{"compound": "Ca2CdZnO4", "space_group": "No. 8", "method": "GGA-PBE", "mean distance from the Ca site to its 4 nearest neighbours [Å]": 2.274}
{"compound": "Sc3FeBC3", "space_group": "Cm", "method": "SevenNet-0 (machine-learned potential)", "shear modulus (Hill average) [GPa]": 53.19, "Young's modulus (Hill average) [GPa]": 143.1}
{"compound": "GeS (germanium monosulfide)", "system": "sheet", "method": "vdW-DF2", "electron affinity [eV]": 3.57}
{"compound": "RbYS2", "space_group": "No. 166", "method": "GGA-PBEsol", "bulk modulus [GPa]": 47}
{"compound": "WCoGe", "space_group": "No. 189", "system": "(10-10) biaxial strain, ε = -2%", "method": "GGA-PBEsol", "calculated band gap [eV]": 0.00}
{"compound": "GaBSb2", "space_group": "No. 12", "method": "r²SCAN", "calculated band gap [eV]": 0.00}
{"compound": "BiSbTe3", "system": "sheet", "method": "GGA-PBEsol", "ionization energy [eV]": 5.11}
{"compound": "Bi3As5", "space_group": "No. 160", "system": "pressurized to 2 GPa", "method": "GGA-PBEsol", "change in volume [%]": -3.691}
{"compound": "Ge5Si3", "space_group": "No. 156", "method": "GGA-PBEsol", "energy of formation [eV/atom]": 0.02}
{"compound": "Mg2PbP2", "space_group": "No. 115", "method": "MACE-MPA-0 (machine-learned potential)", "elastic constant C44 [GPa]": 5.12, "Poisson's ratio (Hill average)": 0.400}
{"compound": "MgZn3O4", "space_group": "R3m", "system": "+2% uniaxial strain along [1-100]", "method": "GGA-PBEsol", "mean transverse strain [%]": -0.727}
{"compound": "LaYH6O6", "space_group": "No. 174", "system": "(0001) biaxial strain, ε = -2.4%", "method": "r²SCAN", "volume [Å³/atom]": 9.1}